First-principles data

r2SCAN+rVV10 predicts that RbHg2RuBr8 in P-1 has a mean atomic volume of 30.4 Å³/atom.
r2SCAN meta-GGA predicts that Y2Mn2Ge2C in C2/m has a mean atomic volume of 17.3 Å³/atom.
r2SCAN meta-GGA gives KNa2TaO4 in I-42m a mean atomic volume of 16.0 Å³/atom.
r2SCAN+rVV10 predicts that K2IBr in Pmmn has a mean atomic volume of 39.0 Å³/atom.